| Compound | Symmetry | System | Method | Remark | Isotropic ⁹¹Zr hyperfine coupling a [MHz] |
|---|---|---|---|---|---|
| ordered Hf0.5Zr0.5O2 | Pc, No. 7 | pair made of fluorine at the oxygen position and scandium at the hafnium position (FO–ScHf), polar orthorhombic phase, Hf and Zr in alternate (001) planes, charge -1, spin 1/2, on the O site with 2 Hf and 1 Zr at a mean 2.11 Å, about C1 symmetry, nucleus: Zr with 7 O at 2.02 to 2.30 Å, 3.52 Å from the atom with the most spin | r²SCAN on HSE06 geometries | hardly checked against measurements for such a metal; much of the isotropic part may be the PAW potential's error; the isotropic part is numerically unsure by about 3 MHz; the orbital term is left out, and may be large; the isotropic part lacks core polarization; in a test radical the isotropic part was over 25% off the all-electron value | -6.00 |
| monoclinic ZrO2 | P21/c | La on Zr's site next to Y on Zr's site, charge -1, spin 1/2, about C1 symmetry, nucleus: Zr with 7 O at 2.04 to 2.34 Å, 4.02 Å from the atom with the most spin | r²SCAN on HSE06 geometries | this charge is never the stable one; the isotropic part is numerically unsure by about 3 MHz; the isotropic part lacks core polarization; in a test radical the isotropic part was over 25% off the all-electron value | -6.58 |